Calculated properties

tetragonal Zr₃Ru₅Si₂ in P4/mbm by r2SCAN meta-GGA -> shear elastic modulus 112 GPa, Young's modulus of elasticity 286 GPa